{"formula": "Ga3AlN4", "sg": "Pm", "case": "-2.25% biaxial strain in the (001) plane, other dimensions held", "xc": "PBE+D3(BJ)", "electron effective mass [m_e]": 0.23}